Q: What does r²SCAN+rVV10 give for a surface Co atom (bonded to 7 Si, and to C of the adsorbate; 0.3 Å below the adsorbate-free surface's top heavy atom) beside reacted COS (split into CO (on Co) and S (on Co and Si)) on adsorbate-free (111) surface of CoSi2 with Si/Co/Si as its top three atomic layers (coverage 0.91 per nm²) (remark: other products may be lower)?
A: The shortest Co–Si bond length is 2.31 angstrom, the maximum bond distance r_max(Co–Si) is 2.60 angstrom and the d(Co–C_ads) is 1.74 angstrom.